DFT results

At the r2SCAN ΔSCF on r2SCAN+rVV10 geometries level, a surface Ir atom (bonded to 9 Ir, and to C and W of the adsorbate; 0.2 Å above the adsorbate-free surface's top heavy atom) beside reacted W(CO)6 (split into C4O4W (on Ir) and 2 × CO (on Ir)) on Ir(111) (clean surface) (coverage 0.98 per nm²) (remark: its lab check passed, but had no case like this; other products may be lower) shows an Ir 4f7/2 binding energy (referenced to the Fermi level, calibrated to one measured line) of 60.75 eV, an Ir 4f7/2 BE shift from the substrate signal of -0.06 eV, an initial-state component of the Ir 4f7/2 binding energy shift with respect to the substrate line of -0.27 eV and a final-state relaxation term in BE(Ir 4f7/2) − BE(substrate Ir 4f7/2) of 0.21 eV.